First-principles data

formula, space group, case, measured, functional, remark, calculated energy gap [eV]
PdAuCuSn2, P3m1, -, -, MS1, -, 0.00
Ge4 Mg1 S1 Se4, R3m, -, -, HISS, doubtful: it relaxed to a cell whose proportions differ from the given one's by over 8%, 1.17
In1 Mn4 Nb1, F-43m, -, -, HSE12s, -, 0.00
Ir1 Mg1 Sc1 Si1, F-43m, -, -, TASK, -, 1.57
cubic KTaO3, -, -1.2% [001] uniaxial strain, KTaO3 (Pm-3m): band gap 3.5 eV (n-type), GW (G₀W₀@PBE), -, 3.40
Na2YBiO4, P2/m, -, -, WC, -, 2.13
Al1 In4 P2 Sb3, R3m, -, -, BEEF-vdW, -, 0.00
ordered Ge0.75Sn0.25, P3m1, -, -, HSEsol, -, 0.00